Calculated properties

Crystal  Space group  Case  Theory  Remark  Electron effective mass m* [m₀]
Na2CaGe  Fm-3m  -  HSEsol  doubtful  0.03
KTlO  C2/m  uniaxially strained by +1.6% along [100], zero transverse strain  DFT (PBEsol)  -  0.39
MgCdZnHgTe4  Pmm2  -2% uniaxial strain parallel to [010]  r2SCAN meta-GGA  -  0.10
Sr2SnGeO6  C2/m  -  r2SCAN meta-GGA  -  0.30